Computed values

1. Zr3P (P42/n), (210) slab: r²SCAN surface energy per unit area 1.93 J/m2
2. scandium dodecaboride (111) contact on aluminum nitride (10-10), lattice match 2: r²SCAN+rVV10 with HSE06 band edges (remark: this method failed a lab check: a barrier's change between two metals on one substrate) Ec − EF at the interface 2.59 eV, EF − Ev at the interface 3.05 eV
3. Pmmn Cu3Al(100) on P63mc BeO(10-10): r²SCAN+rVV10 with HSE06 band edges (remark: this method failed a lab check: a barrier's change between two metals on one substrate) Ec − EF at the interface 4.93 eV, EF − Ev at the interface 4.66 eV
4. indium phosphide (110)/lead selenide (110) interface: r²SCAN+rVV10 interface separation energy 0.972 J/m2, d_min (film–substrate) 2.68 Å, interface dipole barrier 0.639 eV